formula  theory  result
B-doped Ag Σ5(310) grain boundary  Ours   (PBE)  boundary energy 0.336 J/m²; work of separation 1.57 J/m²; segregation energy of the least bound solute -0.271 eV; boundary expansion 0.589 Å
Nb Σ5(310) grain boundary co-doped with B and C  DFT (PBE)  boundary energy -0.562 J/m²; segregation energy -1.87 eV per solute; embrittling potency -1.27 eV per solute; segregation energy of the least bound solute -1.29 eV
Cl-doped Ni Σ5(310) grain boundary  VASP (PBEsol)  boundary energy -0.125 J/m²; segregation energy -1.84 eV per solute; embrittling potency 2.87 eV per solute; segregation energy of the least bound solute -1.84 eV
Cu Σ5(210) grain boundary co-doped with B and Nb  VASP (PBEsol)  boundary energy -0.979 J/m²; work of separation 3.70 J/m²; boundary expansion 0.926 Å